Q: What does r2SCAN+rVV10 give for La₃ScSe₈Y₃ (R3̄m, No. 166)?
A: The maximum ρλ over the transport axes is 23.4 ×10⁻¹⁶ Ω m².

Q: What does DFT (r2SCAN) give for Au₉Mg₂Zn (P4/mmm, No. 123)?
A: The cell volume per atom is 17.1 A^3/atom.

Q: What does r2SCAN+rVV10 give for Cl₄CsLiNa₂ (Cmcm, No. 63)?
A: The conduction-band effective mass along a is 0.42 m_e, the electron effective mass along c is 0.45 m_e and the electron effective mass along b is 0.45 m_e.

Q: What does DFT (r2SCAN) give for Cr₂Ni₃Rh₃ (Pmmm, No. 47)?
A: The ħω_p (intraband, unscreened) is 4.84 eV, the minimum Drude plasma frequency over polarization directions is 4.21 eV, the lowest plasmon excitation energy is 23.09 eV, the localized surface plasmon resonance quality factor −ε_1/ε_2 at 633 nm is 0.07, the percentage of solar radiation absorbed by an opaque slab is 31 % and the visible transmittance T_vis at a film thickness of 10 nm is 9 %.

Task: estimate the DFT (r2SCAN) result for La₃Ni₂Sn₄ (C2/m, No. 12).
Answer: R(450 nm) 43 %, R(550 nm) 43 %, R(633 nm) 44 % and R(650 nm) 44 %

Task: estimate the DFT (r2SCAN) result for LaCu3In2 (Cmmm).
Answer: minimum Cu–Cu interatomic distance 2.52 Å, shortest Cu–In bond length 2.72 Å and shortest La–Cu bond length 3.19 Å

Task: estimate the DFT (r2SCAN) result for thiospinel CuIr₂S₄ (Fd3̄m, No. 227).
Answer: Re(ε) at 633 nm 12 and imaginary permittivity ε″ at 633 nm 4.8

Q: What does DFT (r2SCAN) give for MgS₂Zn (Cm, No. 8)?
A: The elastic tensor component C11 is 108 GPa, the elastic tensor component C12 is 44.7 GPa, the elastic tensor component C13 is 51.2 GPa, the elastic tensor component C22 is 106 GPa, the elastic tensor component C23 is 51.1 GPa and the elastic tensor component C33 is 103 GPa.

Q: What does DFT (r2SCAN) give for Au₇Ca₂Sn₂ (C2/m, No. 12)?
A: The R(450 nm) is 56 %, the R(550 nm) is 62 %, the R(633 nm) is 65 % and the R(650 nm) is 66 %.

Q: What does DFT (r2SCAN) give for CoFe₇ (C2/m, No. 12)?
A: The mean Fe Bader volume is 11.5 Å3 and the mean Co Bader volume is 12.0 Å3.

Q: What does DFT (r2SCAN) give for Ni₅Pt₄ (I4/mmm, No. 139)?
A: The ΔH_f is -0.07 eV/atom.

Q: What does DFT (r2SCAN) give for AlHfIrMg (F4̄3m, No. 216)?
A: The shortest Hf–Ir bond length is 2.77 Å, the shortest Ir–Al bond length is 2.77 Å and the shortest Mg–Hf bond length is 2.77 Å.

Q: What does r2SCAN+rVV10 give for C₁₄H₂₈Li₄O₂₀ (P1̄, No. 2)?
A: The energy spacing of the two uppermost valence bands is 0.60 eV.

Task: estimate the DFT (r2SCAN) result for the 99Ru Mössbauer parameters of RuZn₂ (I4₁/amd, No. 141).
Answer: ruthenium isomer shift referenced to metallic ruthenium -0.60 mm/s, Mössbauer quadrupole coupling of ruthenium 0.18 mm/s, EFG tensor eigenvalue V_zz for Ru 2.37 ×10²¹ V/m² and EFG asymmetry parameter η at the Ru site 0.60

Q: What does DFT (r2SCAN) give for GaLa₂Zn (P4/mmm, No. 123)?
A: The g(E_F) is 1.15 per eV per atom.

Q: What does DFT (r2SCAN) give for Co₈Sc₃Ti (R3m, No. 160)?
A: The magnetization M is 0.66 μ_B/atom.

Task: estimate the DFT (r2SCAN) result for CrHfTa (Imma, No. 74).
Answer: g(E_F) 1.09 per eV per atom

Q: What does DFT (r2SCAN) give for Ga₂PdY₅ (Pbam, No. 55)?
A: The EFG tensor eigenvalue V_zz for Pd is -9.64 ×10²¹ V/m², the EFG asymmetry parameter η at the Pd site is 0.88, the Pd quadrupolar coupling constant C_Q (absolute value) is 154 MHz, the max. NQR freq. (Pd) is 41.5 MHz, the EFG tensor eigenvalue V_zz for Ga is 6.19 ×10²¹ V/m² and the EFG asymmetry parameter η at the Ga site is 0.17.

Q: What does r2SCAN+U give for CrO₃V (P1̄, No. 2)?
A: The ΔE to next VB (same spin) is 0.03 eV.

Task: estimate the r2SCAN shifted to the HSE06 gap result for silica (P2₁/c, No. 14).
Answer: static refractive index n(0) 1.47, high-frequency relative permittivity 2.17, RI at 589 nm 1.48, Δn (long-wavelength limit) 0.002, birefringence at a wavelength of 589 nm 0.003 and Abbe value 91
In experiments on SiO2 (amorphous), the electronic permittivity is 2.25. In experiments on SiO2 (quartz, P3121), the refractive index is 1.553 (at 589.3 nm, 293 K) and the size of the birefringence is 0.009 (approximate value).

Q: What does DFT (r2SCAN) give for BaN₂V (Cmce, No. 64)?
A: The energy above hull (E_hull) is 25 meV per atom, the E_coh is 5.36 eV/atom and the volumetric mass density is 5.43 g/cm^3.

Q: What does r2SCAN+rVV10 give for F₆Hg₃SnTe₂ (C2/m, No. 12)?
A: The mean net atomic charge of Hg from Bader analysis is 0.45 e, the mean net atomic charge of Sn from Bader analysis is 2.81 e, the mean net atomic charge of Te from Bader analysis is 0.22 e and the mean net atomic charge of F from Bader analysis is -0.77 e.

Task: estimate the DFT (r2SCAN) result for Li₄O₆PtTi (C2, No. 5).
Answer: mean Li Bader volume 2.9 Å3, mean Pt Bader volume 12.3 Å3, mean Ti Bader volume 6.7 Å3 and mean O Bader volume 12.8 Å3

Q: What does hybrid DFT (HSE06) give for Na3TlY2O6 (C2/m)?
A: The theoretical min. direct gap is 3.49 eV, the theoretical electronic band gap E_g with SOC included is 3.36 eV and the theoretical direct gap E_g,dir with spin-orbit coupling included is 3.48 eV.